First-principles data

| Formula | Symmetry | System | Functional | Remark | Result |
|---|---|---|---|---|---|
| AlH3(N(CH3)3) adsorbed on Al/Co-terminated CoAl(110) precovered with 6.6 Cl per nm² | - | surface cell area 0.91 nm² | rev-vdW-DF2 | the layer rearranges into a higher form than its reference, and a lower one may exist | maximum Al-H bond length within the adsorbate 1.83 Å |
| amorphous Ga-Zn mixed oxide with a molar Ga-to-Zn ratio of 5:1 | - | O atom (bonded to 3 Ga; 2.64 Å from the defect) at interstitial H (charge -1; as H on metal; nearest metals Ga at 1.6 Å, Zn at 1.9 Å, Ga at 3.0 Å, Ga at 3.2 Å and Ga at 3.2 Å) | HSE06 on r2SCAN geometries | such values missed their lab check; a learned potential made the glass; usually not the lowest form at this charge | ¹⁷O quadrupole coupling constant (C_Q) 6.11 MHz |
| wurtzite AlN | P63mc | Mg on Al's site next to a vacancy of Al, charge -1, spin 3/2, about Cs symmetry, nucleus: N with 3 Al at 1.84 Å, 3.23 Å from the atom with the most spin | r2SCAN on HSE06 geometries | - | ¹⁴N nuclear quadrupole coupling constant 2.26 MHz; net spin within the atom's Voronoi cell 0.381 electrons |
| bare amorphous Al2O3 | - | C atom (in CH3; bonded to 3 H, and to Al of the surface) of reacted InMe3 (split into C2H6In (on O) and CH3 (on Al)), coverage 0.90 per nm² | r2SCAN on r2SCAN+rVV10 geometries | one small patch, and a learned potential made the glass; other products may be lower | Bader charge on C in the ground state -0.70 e; QTAIM charge of C in the presence of the core hole, including the hole's charge -1.34 e; change in adsorbate Bader electron population from the ground state to the core-hole state (overestimates electron transfer) 0.16 |